Calculated properties

TiRu2Cu [P4/mmm] by PBEsol => bulk modulus K 239 GPa
AlB2-type VB2 [P6/mmm] by PBEsol => bulk modulus K 300 GPa [expt.: bulk modulus = 286 GPa]